We ran HSE12s on C2N2S3 (Pnma) (at 4 GPa) and found that its theoretical smallest direct gap is 3.679 eV and its directionally averaged hole effective mass (harmonic mean) is 1.818 m_e.

We ran PBE0 on rhombohedral ordered In0.5Ga0.25Al0.25P (R3m) and found that its theoretical smallest direct gap is 2.383 eV.

We ran DFT-PBEsol on monoclinic PbCs2F2Br4 (C2/m) and found that its theoretical smallest direct gap is 0.966 eV.

When PbSeS (P2/m) is calculated with r2SCANh, the theoretical smallest direct gap is 1.280 eV.

We ran SCAN0 on tetragonal MgCaRb2Sb2 (P-4m2) and found that its theoretical smallest direct gap is 2.702 eV.

When monoclinic zinc tungstate is calculated with hybrid DFT (HSE06), the theoretical smallest direct gap is 4.490 eV.

When Sr6N2BiAs (Fm-3m) (on the lattice of Sr6N2BiSb) is calculated with WC, the theoretical smallest direct gap is 0.316 eV.

We ran r2SCAN-L on tetragonal InK2CsBr4 (I4/mmm) and found that its theoretical smallest direct gap is 2.851 eV.